DFT results

wurtzite Al0.67Sc0.33N with La on 2.08% of the cation sites, stress-free, one quasi-random Al31Sc16LaN48 cell, uniform polarization reversal through the layered hexagonal structure by LDA (remark: not checked against measurements) => activation barrier for ferroelectric switching 71.9 meV per formula unit, energy of the switched state relative to the initial state, with the dopant sites unchanged 12.4 meV per formula unit, ½ΔP on switching, c-axis component 107.9 μC cm⁻²